Ga$_{3}$Rh$_{2}$RuSc$_{3}$(10-10) (P-62m, no. 189), 6.3-Å-thick slab by BEEF-vdW (remark: doubtful: it includes the strain energy of another functional's geometry) -> surface energy 1.6 J/m²